[r2SCAN+rVV10] As-Se-Ge glass (30 at.% Se and 25 at.% Ge, balance As) (remark: a learned potential made the glass; this method failed its lab check; its conductivities tend to be low): harmonic (Allen-Feldman) thermal conductivity at 100 K = 0.163 W/(m·K), harmonic (Allen-Feldman) thermal conductivity at 150 K = 0.175 W/(m·K), harmonic (Allen-Feldman) thermal conductivity at 200 K = 0.180 W/(m·K), harmonic (Allen-Feldman) thermal conductivity at 250 K = 0.183 W/(m·K), harmonic (Allen-Feldman) thermal conductivity at 400 K = 0.185 W/(m·K), harmonic (Allen-Feldman) thermal conductivity at 500 K = 0.186 W/(m·K)